DFT results

| formula | symmetry | system | method | remark | result |
|---|---|---|---|---|---|
| a-InGaZnO$_4$ model prepared by cooling at 270 K/ps | - | O atom (bonded to 3 In and 1 Zn; 3.98 Å from the defect) at interstitial H (charge +1; as a hydroxyl; nearest metals Zn at 2.5 Å, Ga at 2.6 Å, In at 2.6 Å, Zn at 2.9 Å and In at 3.1 Å) | r²SCAN | not checked against measurements; a learned potential made the glass; without the cell's charged background, about 0.2 eV higher per unit of positive charge; with the core hole its sign may differ | initial-state ΔBE(O 1s) vs. the O mean in the defect-free film -0.08 eV; initial-state O 1s core-level shift (CLS) from the same atom's binding energy in the pristine structure -0.02 eV |
| beta-silicon nitride | #176 | interstitial gold, in its lowest form at each charge | DD-r²SCAN | not checked against measurements | defect relaxation volume for q = 0 5.4 Å3 |